Within HISS, AgNi2AsO6 (R3) is found to have a calculated widest DOS gap near the Fermi level EF of 1.980 eV, a calculated electronic gap between occupied and empty levels of 1.980 eV and a largest local magnetic moment (spin contribution) of 1.759 Bohr magnetons. The (100) surface of MgHg2Zn2Se5 (I-4m2) (4.2 Å film) was studied in PBEsol+D3(BJ) (remark: doubtful: it includes the strain energy of another functional's geometry), where its surface energy equals 0.47 J m⁻². The (11-20) face of ZrFeSb (P63mc) (film 8.6 angstroms in thickness) was studied in DFT (r2SCAN), where its DOS within ~0.2 eV of EF equals 0.606 states/eV per atom, its spin polarization around the Fermi energy equals -10.44 % and its largest local magnetic moment (spin contribution) equals 2.818 Bohr magnetons. A neutral Ti-site vacancy in TiMn2Al (Fm-3m) (32-atom supercell, referenced to the pure elements) was studied in DFT-PBEsol (remark: doubtful), where its defect formation enthalpy ΔHf equals 3.25 eV. Within hybrid DFT (HSE06), Ti3NiPt3Bi4 (Cm) is found to have a ρ of 11.29 g/cm3, an average nearest-neighbour interatomic distance of 2.586 angstrom, a unit cell dimension a of 8.842 angstrom, a lattice parameter b of 8.834 angstrom, a c of 7.517 angstrom and a conventional-cell β of 125.6 deg. Within HISS, K2AgAuSeS (Cm) is found to have a calculated band gap Eg of 1.65 eV. Within hybrid DFT (HSE06), Ag2SnSe3 (Cm) is found to have a calculated widest DOS gap near the Fermi level EF of 0.781 eV and a calculated electronic gap between occupied and empty levels of 0.781 eV. When Ag2SnSe3 (phase not stated) is measured, the band gap is 0.81 eV (293 K, photoelectric gap, photoconductivity). Within DFT (r2SCAN), La2AgBi (P4/mmm) is found to have a DOS within ~0.4 eV of EF of 0.841 states/eV per atom. Se on the Br site (next to 2 K and 2 Sr) in KSrBr3 (Cmcm) (1-in-18 replacement) was studied in DFT (r2SCAN), where its total magnetization of the cell equals 1 Bohr magnetons and its largest local magnetic moment (spin contribution) equals 0.750 Bohr magnetons. A neutral Al-site vacancy in WMnFeAl (F-43m) (32-atom supercell, referenced to the pure elements) was studied in DFT-PBEsol, where its defect formation enthalpy ΔHf equals 4.40 eV. A neutral At interstitial in AlSeAt (C2/m) (36-atom cell) was studied in HSE06+D3(BJ), where its total magnetization of the cell equals 1 Bohr magnetons and its largest local magnetic moment (spin contribution) equals 0.381 Bohr magnetons. Within hybrid DFT (HSE06), the (110) surface of Nb5Mo3 (P4/mmm) (11.3 Å film) is found to have a WF of 4.58 eV. The (11-20) face of BaSrZn2SiSn (P3m1) (film 4.4 angstroms in thickness) was studied in hybrid DFT (HSE06), where its calculated Eg (direct) equals 1.067 eV. Within SCAN, a neutral W-site vacancy (site 2 of 2) in NbW3Si8 (P4/mmm) (calculated in a cell of 48 atoms) is found to have a DOS within ~0.4 eV of EF of 0.217 states/eV per atom. Within r2SCAN+SOC, IrPd2Sn4 (R-3m) is found to have a calculated band gap Eg of 0.00 eV. I on the Te site (site 1 of 2) in Cd3Hg3S4Te2 (P3m1) (1-in-6 replacement) was studied in DFT (r2SCAN), where its unit cell dimension a equals 4.337 angstrom, its c equals 21.42 angstrom, its mean distance between the dopant and its 4 nearest neighbours equals 3.124 angstrom and its ΔV/V (per-atom volumes) equals 1.271 %. The (1 0 0) face of Nb3Ni5Sb5 (C2) (film 13.8 angstroms in thickness) was studied in DFT (r2SCAN), where its surface energy equals 1.74 J m⁻². A neutral Y vacancy in YIn3Te4 (R-3m) (32-atom cell) was studied in DFT (r2SCAN), where its average outward displacement of the defect's nearest neighbors equals 0.099 angstrom and its largest displacement of a host atom equals 0.450 angstrom. Within DFT-PBEsol, the (11-20) face of In3AlN3P (P3m1) (film 5.3 angstroms in thickness) is found to have a calculated Eg (direct) of 0.643 eV. A neutral Mn interstitial in MnGaGe (I4/mmm) (30-atom cell, from the pure elements) was studied in r2SCAN+rVV10 (remark: doubtful: it includes the strain energy of another functional's geometry), where its defect formation enthalpy ΔHf equals 0.29 eV. Within DFT (LDA), a neutral Hg-on-Cd antisite defect (site 3 of 4) in Cd4Hg3ZnS8 (Pm) (32-atom supercell, referenced to the pure elements) (remark: doubtful: it includes the strain energy of another functional's geometry) is found to have a defect formation enthalpy ΔHf of 0.84 eV. The (0 1 0) face of Mn2SbVO6 (P21/c) (film 5.4 angstroms in thickness) was studied in DFT-PBEsol (remark: not the ground state), where its electron affinity (EA) equals 4.34 eV. Within vdW-DF, Ta on the In site in tetragonal silver indium sulfide (1-in-8 replacement) (remark: doubtful: it includes the strain energy of another functional's geometry) is found to have a substitution energy E_sub of 0.48 eV. Within DFT (LDA), a (001) film of SrMgZn (about 8 Å thick (on the ordered crystal's own axes)) is found to have a DOS within ~0.2 eV of EF of 0.742 states/eV per atom.